Computed values

We ran HISS on Y on Hf's site near the interface of monoclinic HfO2(001) on amorphous SiO2 (0.9 Å into the monoclinic HfO2 from interface 2, at a site bonded to 7 O) (remark: one site in one model; a metastable level in HSE06; the same calculation in HSE06 missed its lab check) and found that its transition level above valence band of monoclinic HfO2 (+1/0) is 2.07 eV and its transition level above valence band of monoclinic HfO2 (0/-1) is 2.03 eV.